Calculated properties

Compound; Space group; Theory; Magnetization M [μB/atom]
Pb2GaNbO6; Amm2; DFT-r2SCAN; 0.00
monoclinic BeHI; P2_1/c, monoclinic; r²SCAN+rVV10; 0.00
monoclinic TaW2S6; Cm, monoclinic; optB88-vdW; 0.00
monoclinic AuPO4; C2/c, monoclinic; vdW-DF3-opt2; 0.00
BaMgS4; P21/c; DFT-r2SCAN; 0.00
orthorhombic ScMoB3; Cmcm, orthorhombic; DFT-PBEsol; 0.00
trigonal Ba4SiB9N9F12; P3, trigonal; DFT-r2SCAN; 0.00
hexagonal CsBeAs; P6_3/mmc, hexagonal; r²SCAN+rVV10; 0.00
tetragonal Na2CaRhSi; P4/nmm, tetragonal; DFT-r2SCAN; 0.00
cubic SrYIr4; F-43m, cubic; DFT-r2SCAN; 0.00
chalcopyrite CdSnAs2; I-42d; r²SCAN+rVV10; 0.00
orthorhombic KWSbO6; Imma, orthorhombic; DFT-r2SCAN; 0.00
orthorhombic Sr8Cu3In4N5; Immm, orthorhombic; r²SCAN+rVV10; 0.00
hexagonal Ba3IrN3; P6_3/m, hexagonal; DFT-PBEsol; 0.00
trigonal Hg3WF6; P-31m, trigonal; rev-vdW-DF2; 0.03
stibioclaudetite (SbAsO3); P2_1/c, monoclinic; r²SCAN+D4; 0.00
orthorhombic IrO2; Pbcn, orthorhombic; DFT-r2SCAN; 0.00
Y3Ge4; Cmcm; DFT-r2SCAN; 0.00
trigonal ZrTeSe; P3m1, trigonal; r²SCAN+D4; 0.00
Y4Pt3Si; Pmn21; DFT-r2SCAN; 0.00
CsH; Cmcm; r²SCAN+rVV10; 0.00
rhombohedral SnS; R3, rhombohedral; DFT-r2SCAN; 0.00
hexagonal CaCN2; P6_3/mmc, hexagonal; DFT-PBEsol; 0.00
orthorhombic BiSeI; Pnma, orthorhombic; r²SCAN+rVV10; 0.00